Calculations on a W atom (bonded to 4 N, and to O of the surface) of intact adsorbed W(NtBu)2(NMe2)2 on clean MgO(100) surface (coverage 0.57 per nm²) with r2SCAN+rVV10 yield a W-N bond length (min) of 1.77 Å, a longest W-N bond distance of 2.13 Å, an adsorbate–surface W–O bond length of 2.12 Å and a perpendicular height above the outermost heavy atom of the adsorbate-free substrate of 2.6 Å.